DFT results

| Crystal | Space group | Case | Method | Debye characteristic temperature from elastic data [K] | lab value |
|---|---|---|---|---|---|
| trigonal CaSn2Te3 | P-3m1, No. 164 | - | BEEF-vdW | 209.7 | - |
| Ni2CuAl | P4/mmm | - | DFT-HSE06 | 476.4 | - |
| orthorhombic ordered Mg0.5Cd0.5Te | Amm2, No. 38 | - | DFT-HSE06 | 147.8 | - |
| monoclinic ordered Mg0.25Hg0.25Zn0.5Se0.5S0.5 | Cm, No. 8 | - | DFT-PBEsol | 235.6 | - |
| triclinic Fe3Co6Ni2Pd4 | P1, No. 1 | - | EAM (force field) | 334.0 | - |
| LiMgBN2 | I-4m2 | - | DFT (LDA) | 477.3 | - |
| TaCoNiTi | F-43m | - | DFT-PBEsol | 151.2 | - |
| NbB2 | P6/mmm | on the lattice of WB2 | DFT-PBEsol | 915.9 | unstrained NbB2 (P6/mmm): Debye temperature = 720 K (300 K) |
| orthorhombic Cu2CdSiSe4 | Ama2, No. 40 | - | DFT-PBEsol | 220.1 | - |
| TiBi2Sb | Cmc21 | - | DFT-PBEsol | 226.6 | - |
| tetragonal CuGaSiTe4 | I-4, No. 82 | with the lattice vectors of CuInSiTe4 | DFT-r2SCAN | 202.1 | - |
| orthorhombic In2Al2B3N7 | Imm2, No. 44 | - | DFT-PBEsol | 765.0 | - |
| rhombohedral TlSbF6 | R-3, No. 148 | - | DFT-r2SCAN | 172.5 | - |
| Ba3HfZr2P6 | C2/m | - | DFT-r2SCAN | 337.7 | - |
| tetragonal AgCu2VSe4 | P-42m, No. 111 | - | DFT-r2SCAN | 204.3 | - |
| tetragonal VCuGa2 | P4/mmm, No. 123 | - | optB88-vdW | 417.9 | - |